Calculated properties

bare Cu(111), C atom (bonded to 3 H and C) of intact adsorbed C2H5, coverage 1.14 per nm² by r²SCAN+rVV10 -> shortest bond length C-H 1.09 Å, longest bond length C-H 1.10 Å, bond length C-C 1.54 Å, height above the adsorbate-free surface's top heavy atom 2.7 Å